{"compound": "a regular Si-O bond near the interface of nitrided SiO2 on Si(001)", "system": "0.9 Å into the amorphous SiO2 from interface 1, total charge 0, reaction: among the atoms of Si-O + H2O, a step that breaks O-H and forms Si-O and O-H", "method": "r2SCAN+rVV10", "remark": "one path at one site in one model; the reactants have a lower arrangement; not checked against measurements", "energy of the initial state relative to the neutral site alone and H2O in the gas [eV]": -0.34}